- gaseous GaF2, name: gallium difluoride: binary-encounter-Bethe (BEB) theory on G0W0 levels//ωB97X-D3(BJ) (remark: this method missed its lab check) peak value of the total electron ionisation cross-section Q_ion 5.44 Å²
- amorphous HfO2 on amorphous In3GaZn2O8, Ga atom (bonded to 3 O at 1.83 to 1.88 Å and 1 N at 1.87 Å; bonded to the added N; 1.0 Å into the amorphous In3GaZn2O8 from the interface) at N on O's site with added H (charge 0; 0.9 Å into the amorphous In3GaZn2O8 from the interface) in a stack: HSE06 ΔSCF (remark: atoms' shifts narrowly missed their lab check; one small model of the interface) Ga 2p binding energy shift relative to the average inside the defect-free amorphous In3GaZn2O8 -0.16 eV
- nitrogen substituting for oxygen in amorphous indium gallium zinc oxide (In:Ga:Zn = 2:2:1), charge +1, as N bonded to an O, with O bonded to Ga at 1.82 Å, and N bonded to Ga at 1.95 Å, Ga at 2.10 Å, In at 2.14 Å: r²SCAN (remark: a learned potential made the glass) d_O-N 1.468 Å, largest harmonic vibrational wavenumber with only the defect atoms free to move 900 cm⁻¹, QTAIM charge of that O atom -0.84 e, QTAIM charge of that N atom -0.90 e
- clean Ge(001)-2x1 with its in-plane lattice constant changed by −3.0%, neutral P atom on Ge's site, periodic surface cell, 1.20 nm²: r2SCAN+rVV10 (remark: this method missed its lab check) ΔE_seg (L9 → L2), <0 favourable -0.70 eV
- pristine GaN(10-10), ordered monolayer of the carboxylic acid C3H6O2 (R-COOH → RCOO* + H*, R = ethyl, H* on a surface anion), molecules packed at 3.04 per nm², 1 to a cell: r2SCAN+rVV10 on rev-vdW-DF2 geometries (remark: this kind of calculation missed its lab check; such changes were mostly too negative) ΔWF upon coating (vacuum-level offset, band bending not included) -1.58 eV
- diamond cubic Si (Fd-3m), Ge on Si's site next to interstitial Cu, charge 0, spin 1/2, about C2v symmetry, nucleus: Cu with 9 Si at 2.42 to 2.76 Å and 1 Ge at 2.79 Å, part of the defect and with the most spin: r2SCAN on HSE06 geometries (remark: not checked against measurements; probably depends on the cell's size) ⁶³Cu NQCC (eQV_zz/h) 1.00 MHz
- addition reaction WOF4 + HF → W(OH)F5 in the gas phase: ωB97X-D3(BJ) reaction entropy ΔS_r (298 K, 1 bar) -119.3 J/(mol K), zero-point energy correction to the reaction enthalpy 6.5 kJ mol⁻¹
- alpha-quartz SiO2 (P3_221, No. 154), Zr-for-Si substitution complexed with a F-for-O substitution, lowest-energy configuration for each charge state: r²SCAN (remark: not checked against measurements) relaxation volume of the defect with charge +1, electron chemical potential at the VBM 10.5 Å³, relaxation volume for q = +1, E_F at the CBM 25.4 Å³, dE_f/dε_∥ ((001) biaxial strain, tension positive, charge state +1, E_F = E_VBM) -48 meV/%, strain derivative of the defect formation energy for uniaxial stress along [100] (tensile strain positive), charge state +1, E_F at the VBM, minimum over defect orientations -62 meV/%, formation energy change per unit tensile strain under [100] uniaxial stress, highest value over orientations, q = +1, E_F at the valence band maximum 24 meV/%
- amorphous oxide with a metal composition of In:Ga:Zn = 1:3:6, Ga atom (bonded to 4 O; 3.54 Å from the defect) at an O vacancy holding one H (charge -1; as H on metal; the missing O was bonded to 4 Zn; nearest metals Zn at 1.6 Å, Zn at 1.8 Å, Zn at 1.8 Å, Zn at 2.3 Å and Zn at 3.1 Å): r²SCAN (remark: such values missed their lab check; a learned potential made the glass; metals trap two of the electrons, and in HSE06 such forms are almost never as stable as charge +1) nuclear quadrupole coupling constant C_Q of ⁷¹Ga -7.4 MHz, η_Q 0.24
- hydroxylated α-Al2O3(0001) (15.3 bridging OH/nm²), O atom (bonded to C and Ti; accepting 2 H bonds from O; one of 4 alike) of intact adsorbed Ti(OMe)4, surface coverage 0.73 nm⁻²: PBEsol ΔSCF on r2SCAN+rVV10 geometries (remark: its lab check passed, but had no case like this) O 1s core ionization energy (relative to the vacuum level of the surface with no adsorbate, calibrated using one experimental peak) 536.17 eV, XPS chemical shift of O 1s from the substrate component 1.83 eV
- C2H2 on Al-terminated NiAl(100): rev-vdW-DF2 shortest C–Al bond length between adsorbate and surface 2.05 Å, d(C–H) in the adsorbate 1.10 Å, carbon–carbon bond length in the adsorbate 1.52 Å
- reaction MoO2Br2* + Si* → MoO2Br* + SiBr* on Si-terminated Mo3Si(110) precovered with 11.8 O per nm², cell cross-section 1.35 nm^2: harmonic transition-state theory on r2SCAN+rVV10//rev-vdW-DF2 (remark: the same calculation in rev-vdW-DF2 missed its lab check on clean surfaces' barriers; the surface itself rearranges; the layer rearranges into a higher form than its reference, and a lower one may exist; the layer has a lower arrangement that the search missed; the barrier may be too low, as DFT didn't follow the whole path; DFT didn't follow the whole path) log10 of the forward rate constant in s⁻¹ at 200 °C, per site at unit coverages -11.5, log10 of the forward rate constant in s⁻¹ at 300 °C, per site at unit coverages -7.2, log10 of the forward rate constant in s⁻¹ at 400 °C, per site at unit coverages -4.1
- reaction Al(C2H5)(Cp)* → Al(C2H5)* + (Cp)* on Al/Co-terminated CoAl(110): harmonic transition-state theory on r2SCAN+rVV10//rev-vdW-DF2 (remark: the same calculation in rev-vdW-DF2 missed its lab check on barriers; an adsorbate's ring lies on the surface, and has nearly left its metal; the slab's lower magnetic state isn't used) log10 of the forward rate coefficient in s⁻¹ at 200 °C 7.0, log10 of the forward rate coefficient in s⁻¹ at 300 °C 8.2, log10 of the forward rate coefficient in s⁻¹ at 400 °C 9.0
- amorphous In-Zn-O with In:Zn = 1:3, O atom (of a hydroxyl; neighbours Zn at 1.99 Å (which has 4 O), Zn at 1.99 Å (3 O), Zn at 2.25 Å (4 O); H at 0.993 Å; 0.99 Å from the defect) at an O vacancy holding two H (charge +2; as one H on metal and a hydroxyl; the missing O was bonded to 4 Zn; nearest metals Zn at 1.9 Å, Zn at 1.9 Å, Zn at 2.1 Å, Zn at 3.2 Å and Zn at 3.4 Å): LAK on r2SCAN geometries (remark: such values missed their lab check; a learned potential made the glass; the sign means little, as η is near 1) ¹⁷O quadrupolar coupling constant C_Q -4.76 MHz, η_Q 0.81
- Mg segregated to the coincidence interface between Cu(111) and C-terminated 3C-SiC(-1-1-1), on the most strongly compressed Cu site, 0.72 nm²/solute, 13:9 matched surface cells, rotated 13.9°, SiC strained by -1.4%/-1.4%: r²SCAN (remark: not checked against measurements; an idealized interface, with no sites tried inside the SiC) impurity segregation energy with respect to the substitutional position in bulk Cu (negative = attractive) 0.02 eV
- a 6-layer stack of BN in Ab Ca Ab Bc Ab Bc stacking, sites lettered from the bottom, anions in capitals: r2SCAN+rVV10 a (fixed at the monolayer value) 2.498 Å, potential step (top vacuum minus bottom vacuum) 125.2 mV, out-of-plane polarization P_2D (positive upward) 1.109 pC/m
- SnS-type SiGeSeTe monolayer in which Si and Te sit on the upper side and Ge and Se on the lower side, coherent polarization reversal at fixed lattice: LDA (remark: not checked against measurements) switching barrier E_b 18.13 meV per 4-atom cell
- molybdenite (MoS2) (P6_3/mmc, No. 194), P-for-S substitution complexed with a C-for-S substitution, C_3v-symmetric center with charge -1, 2H host at measured lattice parameters: HSE06 interatomic distance d_C–Mo from the defect C, averaged over 3 adjacent Mo atoms 2.008 Å, bond length r(P–C) in the defect centre 2.067 Å
- R3m-structured InGaZnO4 with 4.9×10²⁰ W atoms per cubic centimeter in place of 4% of its Ga atoms, Ga and Zn in different layers, q = 0 dopant with periodic images, r2SCAN lattice of the undoped host, site point group 3m, no SOC: LAK on r2SCAN geometries (remark: the same calculation in HSE06 missed its lab check; another form is close in energy, and other methods may prefer it) increase in the optical gap ΔE_g,opt (undoped host, rigid bands, equal electron density) 0.766 eV, optical mass m_opt of the unperturbed host bands filled to the same electron concentration 0.359 m₀, unscreened free-carrier plasma energy from rigid filling of the undoped host's conduction bands to the same electron concentration 1.37 eV
- amorphous oxide with a metal composition of In:Ga:Zn = 2:3:1, Ga atom (bonded to 5 O; to 4 O without the defect; 3.99 Å from the defect) at an O vacancy (charge +2; the missing O was bonded to 1 In and 2 Ga; nearest metals Ga at 1.9 Å, Ga at 2.3 Å, In at 2.5 Å, In at 3.0 Å and Ga at 3.2 Å): HSE06 on r2SCAN geometries (remark: such values missed their lab check; a learned potential made the glass) nuclear quadrupole coupling constant C_Q of ⁷¹Ga -22.1 MHz
- a-InGaZnO4 (cooling rate 270 K/ps), O atom (neighbours Ga at 1.86 Å (which has 4 O), In at 2.25 Å (6 O), In at 2.32 Å (6 O)), quenched configuration 5, free of defects, after an energy-lowering rearrangement, broadening width 1 eV, measured ZnO peak used as the energy calibration standard: LAK with a full core hole on r2SCAN geometries (remark: such values missed their lab check; a learned potential made the glass) O K-edge absorption threshold (taken at a cross-section of 0.25 Mb) 531.64 eV, E_centroid (O K-edge XAS, 528–548 eV) 537.63 eV, location of the 1st of 3 maxima in the O K-edge absorption cross-section 533.3 eV, O K-edge photoabsorption peak location (no. 2 of 3) 535.9 eV, energy position of peak 3 of 3 in the O K-edge absorption spectrum 539.5 eV
- reaction HfH(NH2)CpCl* → HfHCpCl* + NH2* on Hf/N-terminated HfN(100): RPBE//rev-vdW-DF2 forward activation barrier from the adsorbed reactant 0.90 eV
- binding of CH2N5⁻ to [Au(CH2N5)(H2O)] in water to give [Au(CH2N5)2]⁻ and H2O, ligand, in any protonation state: 5-aminotetrazolate: ωB97M-V/SMD//B3LYP-D4 with 12 explicit outer waters plus a DLPNO-CCSD(T) correction found without them (remark: the same calculation in ωB97M-V/SMD missed its lab check; the method's mean absolute error on like measurements is 2.3 log units) common logarithm of the equilibrium binding constant at 25 °C 8.8
- elementary step CH3CH2I* → C2H5* + I* on Ru(0001) precovered with 1.9 cyclopentadienyl groups per nm², cell cross-section 1.59 nm^2: harmonic transition-state theory on r2SCAN+rVV10//rev-vdW-DF2 (remark: the same calculation in rev-vdW-DF2 missed its lab check on clean surfaces' barriers; any barrier to entering the layer is left out; further bonds break past the saddle) log10 of the probability of reaction per impinging gas molecule at 300 °C, provided the layer does not block it 0.0
- amorphous In-Ga oxide (In:Ga = 2:1), O atom (bonded to 4 In; 3.59 Å from the defect) at interstitial H (charge -1; as a hydroxyl; nearest metals In at 2.8 Å, In at 2.8 Å, In at 3.0 Å, In at 3.0 Å and In at 3.2 Å): r²SCAN (remark: such values missed their lab check; a learned potential made the glass; metals trap two of the electrons, and in HSE06 such forms are almost never as stable as charge +1; includes a lasting rearrangement of the glass) ¹⁷O quadrupolar coupling constant C_Q 2.57 MHz, η_Q 0.47
- single Cl atom inserted into amorphous Ta4N, in one cell, at the highest saddle of the easiest endless path, with nearby atoms Ta 2.47, Ta 2.47, Ta 2.49, Ta 2.51, Ta 2.62, Ta 2.98 Å away, without zero-point energy: r²SCAN (remark: not checked against measurements; a most stable site has a host atom moved to another place, and a lower one may have been missed; for H in metallic glasses such barriers are mostly above the measured ones; a learned potential made the glass) activation energy of the diffusion coefficient 2.67 eV
- La2Hf2O7 with an amorphous structure, reaction Hf-O + HF → Hf-F + H-O of one molecule with one Hf-O bond, at one 2.03 Å bond picked for a low transition state, with the attacked Hf bonded to 6 O, and the leaving O to 1 Hf and 3 La at angles of 87°, 95° and 96° to the bond, in the product: r2SCAN+rVV10 (remark: a learned potential made the glass; other bonds change too; the molecule falls apart with no barrier; the attacked bond doesn't fully break) d(Hf–O) between the attacked and leaving atoms 2.38 Å, distance of the molecule's fluorine atom from the attacked hafnium atom 2.26 Å, d(F_molecule–H_transferred) 2.15 Å, distance between the leaving O and the transferred H 0.97 Å
- W substituting for Co at the Σ11 (113)[1-10] symmetric tilt grain boundary in fluorite CoSi2, one solute atom per 0.94 nm²: r²SCAN (remark: not checked against measurements; the fracture surfaces are metastable; the host has moments that may be an artifact) free-surface segregation energy from its most stable form, off the lattice sites beside an empty Co site, in bulk CoSi2 (negative if bound) (solute left where the cleavage finds it) -1.20 eV
- reaction Rh(MeCp)(chd)* → Rh(MeCp)* + chd* on Rh(111) precovered with 7.6 O per nm², 1.57 nm² cell, chd: 1,3-cyclohexadiene: rev-vdW-DF2 (remark: the layer has a lower arrangement that the search missed; the search may have missed a lower arrangement of the layer; DFT didn't follow the whole path) breaking Rh-C bond distance at the TS 2.10 Å, imaginary frequency of the transition state (magnitude, rigid slab) 42 cm⁻¹, net QTAIM charge on the adsorbate in the transition state 1.14 e, E_ZPE(TS) − E_ZPE(IS) 0.00 eV
- gas-phase dissociative ionization e⁻ + SeH(NEt2) → Se(NEt2)⁺ + H + 2 e⁻: CCSD(T)//ωB97X-D3(BJ) (remark: not checked against measurements) 0 K thermochemical limit for the reaction 10.12 eV
- β-Ga2O3, Zn-for-Ga substitution complexed with a Zn-for-Ga substitution, charge -1, spin 1/2, on the Ga site with 4 O at a mean 1.84 Å and the Ga site with 4 O at a mean 1.84 Å, about Cs symmetry, nucleus: Ga with 6 O at 1.95 to 2.02 Å, 3.46 Å from the atom with the most spin: HSE06 (remark: the isotropic part lacks core polarization) gallium-69 hyperfine parameter along the principal axis of weakest coupling -6.35 MHz, intermediate-magnitude principal value of the ⁶⁹Ga hyperfine tensor -7.58 MHz, largest-magnitude principal value of the ⁶⁹Ga hyperfine tensor -7.70 MHz
- the gas-phase ligand exchange RuHF4 + AlH3 → RuH2F3 + AlH2F: ωB97X-D3(BJ) (remark: a species has a lower, rearranged form; a species is a high-lying doublet, not what would really form) Ru-H distance (new bond, first product) 1.53 Å, Ru–H Mayer bond order in the first product (new bond) 0.94, Ru Hirshfeld charge (first product) 0.71 e